DFT results

r²SCAN predicts that cubic sodium bismuth titanium oxide NaBiTi2O6 [Fm-3m] has a cell volume per atom of 11.5 Å3/atom.
PBE gives hexagonal Gd6Mg2Zn intermetallic [P-62m] a cell volume per atom of 29.3 Å3/atom.